Computed values

Sr2Ge3O8 (C2/m) was studied in Boltzmann equation in r2SCAN, where its mean fractional phonon linewidth at T = 300 K from r²SCAN Boltzmann transport calculations equals 16.42 %.
Within r²SCAN, Ba2ZnGe2O7(101) surface (P-421m) is found to have an E_surf of 0.81 J m⁻².
MnCo2Ga4 (P4/mmm) was studied in r²SCAN, where its heat of formation equals -0.19 eV/atom.
Sr3UN4 (Fmm2) was studied in r²SCAN, where its density equals 6.56 g cm⁻³, its E_compound − E_competing phases equals 24 meV/atom and its atomisation energy per atom equals 5.01 eV/atom.